Simulation summary

compound, case, theory, remark, Arrhenius-form activation energy for release of the gaseous product from the surface at 250 °C [eV], log10 of the rate coefficient for desorption of the gaseous product in s⁻¹ at 250 °C
amorphous SiO2 with 4.1 OH/nm², "reaction O-H* + AlMe2(OiPr) → O-AlMe2* + iPrOH (AlMe2(OiPr) = isopropoxodimethylaluminium) at a full inhibitor layer of (dimethylamino)trimethylsilane (bound by SiMe3(NMe2) + H* → SiC3H9* + C2H7N; 2.8 per nm²), less one molecule per cell,, A = 1.45 nm², P = 10 Pa", transition-state theory on rev-vdW-DF2//r2SCAN+rVV10, not checked against measurements; one patch of a glass that a learned potential made; the slab has a lower form; with estimated vibrations, 0.48, 12.4